Q: What does r2SCAN+rVV10 give for (Be, Ti) co-doped layered hexagonal GaN with 12.5% Be and 12.5% Ti on the cation sites, layers held flat (relaxed lattice parameters and positions (zero stress), one Ga36Be6Ti6N48 SQS, no configurational averaging)?
A: The effective coordination number of nitrogen is 3.5 and the mean bond length around N is 1.909 Å.

Q: What does r2SCAN+rVV10 give for (Zn, Mo) co-doped layered hexagonal GaN with 25% Zn and 8.33% Mo on the cation sites, layers held flat (relaxed lattice parameters and positions (zero stress), one Ga32Zn12Mo4N48 SQS, no configurational averaging)?
A: The effective coordination number of nitrogen is 3.6 and the mean bond length around N is 1.954 Å.

Q: What does r2SCAN+rVV10 give for (Sr, Hf) co-doped layered hexagonal GaN with 12.5% Sr and 12.5% Hf on the cation sites, layers held flat (relaxed lattice parameters and positions (zero stress), one Ga36Sr6Hf6N48 SQS, no configurational averaging)?
A: The effective coordination number of nitrogen is 3.3 and the mean bond length around N is 1.994 Å.

Task: estimate the r2SCAN+rVV10 result for (Zn, Sn) co-doped layered hexagonal GaN with 25% Zn and 25% Sn on the cation sites, layers held flat (relaxed lattice parameters and positions (zero stress), one Ga24Zn12Sn12N48 SQS, no configurational averaging).
Answer: effective coordination number of nitrogen 3.6 and mean bond length around N 2.001 Å

Q: What does r2SCAN+rVV10 give for (Ca, Si) co-doped layered hexagonal AlN with 16.7% Ca and 16.7% Si on the cation sites, layers held flat (+1% biaxial strain relative to the wurtzite phase's (0001) plane, one Al32Ca8Si8N48 SQS cell)?
A: The effective coordination number of nitrogen is 3.1 and the mean bond length around N is 1.836 Å.

Task: estimate the r2SCAN+rVV10 result for zinc blende Al0.75Sc0.25N with Si on 2.08% of the cation sites and C on 2.08% of the anion sites (stress-free, one quasi-random Al35Sc12SiCN47 cell).
Answer: effective coordination number of nitrogen 3.8, mean bond length around N 1.932 Å, effective coordination number of carbon 3.8 and mean bond length around C 1.927 Å

Q: What does r2SCAN+rVV10 give for (Ca, Sn) co-doped layered hexagonal AlN with 16.7% Ca and 16.7% Sn on the cation sites, layers held flat (relaxed lattice parameters and positions (zero stress), one Al32Ca8Sn8N48 SQS, no configurational averaging)?
A: The effective coordination number of nitrogen is 4.0 and the mean bond length around N is 2.011 Å.

Q: What does r2SCAN+rVV10 give for rock salt AlN with Be on 4.17% of the cation sites and Ge on 4.17% of the cation sites (stress-free, one quasi-random Al44Be2Ge2N48 cell)?
A: The effective coordination number of nitrogen is 5.9 and the mean bond length around N is 2.009 Å.

Q: What does r2SCAN+rVV10 give for B3-type AlN with cation-site occupancies of 16.7% Ga and 16.7% Lu (relaxed lattice parameters and positions (zero stress), one Al32Ga8Lu8N48 SQS, no configurational averaging)?
A: The effective coordination number of nitrogen is 3.8 and the mean bond length around N is 1.934 Å.

Q: What does r2SCAN+rVV10 give for wurtzite-type GaN with zinc substituted on 8.33% and hafnium on 8.33% of the cation sites ((0001) film, equibiaxial strain +2%, one SQS realization, cell contents Ga40Zn4Hf4N48)?
A: The effective coordination number of nitrogen is 4.0 and the mean bond length around N is 1.980 Å.

Q: What does r2SCAN+rVV10 give for B3-type AlN with cation-site occupancies of 25% Be and 25% Ti (relaxed lattice parameters and positions (zero stress), one Al24Be12Ti12N48 SQS, no configurational averaging)?
A: The effective coordination number of nitrogen is 3.9 and the mean bond length around N is 1.876 Å.

Q: What does r2SCAN+rVV10 give for NaCl-type Al0.75Sc0.25N with silicon substituting for 4.17% of the cations and carbon for 4.17% of the anions (relaxed lattice parameters and positions (zero stress), one Al34Sc12Si2C2N46 SQS, no configurational averaging)?
A: The effective coordination number of nitrogen is 5.7, the mean bond length around N is 2.068 Å, the effective coordination number of carbon is 5.3 and the mean bond length around C is 2.073 Å.

Task: estimate the r2SCAN+rVV10 result for rock salt AlN with Si on 4.17% of the cation sites and C on 4.17% of the anion sites (stress-free, one quasi-random Al46Si2C2N46 cell).
Answer: effective coordination number of nitrogen 6.0 and mean bond length around N 2.018 Å

Task: estimate the r2SCAN+rVV10 result for layered hexagonal (held flat) AlN with Ga on 16.7% of the cation sites and Y on 16.7% of the cation sites (stress-free, one quasi-random Al32Ga8Y8N48 cell).
Answer: effective coordination number of nitrogen 4.1 and mean bond length around N 1.987 Å